{"formula": "Sr3Fe2CuO8", "sg": "Pmmm", "xc": "HSE06", "calculated band-gap energy [eV]": 0.0}
{"formula": "LaAgPb2Al", "sg": "I-4m2", "xc": "HSE06", "calculated band-gap energy [eV]": 0.0}
{"formula": "tetragonal Ga2Rh4CrMg", "sg": "P4/mmm, no. 123", "xc": "HSE06", "calculated band-gap energy [eV]": 0.0}
{"formula": "TiSSe", "sg": "C2", "case": "I212121 order", "xc": "GFN1-xTB (tight binding)", "remark": "doubtful: it relaxed to a cell whose proportions differ from the given one's by over 8%", "calculated band-gap energy [eV]": 0.9}